First-principles data

Within r2SCAN, PtCa2H4 (I4/mmm) is found to have an average volume per atom of 12 Å^3/atom.
CuTaSi2 (P4/nmm) (using the HfCuSi2 cell parameters) was studied in r2SCAN, where its density of states N(E) averaged over approximately E_F ± 0.2 eV equals 0.224 states/eV per atom.
Within HSE06, ordered Ga0.25Al0.75P0.75Sb0.25 (Pmm2) (using the GaAl3P3As cell parameters) is found to have a calculated energy band gap of 1.2 eV.
Within LDA, Ba2H2BrI (P4mm) (remark: without LO-TO splitting) is found to have a maximum zone-center phonon frequency (no LO-TO splitting) of 849 cm-1.
Within BLYP, AgCoBa2C (P4/mmm) is found to have an average volume per atom of 27 Å^3/atom.
Within rVV10, PtTiS3Se (P3m1) ((0001) biaxial strain, ε_∥ = +1.6%, ε_⊥ = 0) is found to have a density of states N(E) averaged over approximately E_F ± 0.2 eV of 0.319 states/eV per atom, a ΔE vs. the undeformed cell of 5.530 meV/atom and an avg. in-plane stress (+ = tension) of 2.662 GPa.
SnNiCuSc (F-43m) was studied in r2SCAN, where its average volume per atom equals 15 Å^3/atom.
Within PET-OMat-S (machine-learned potential), Mo6Ge2P (P-62m) is found to have a formation energy of -0.2 eV atom⁻¹.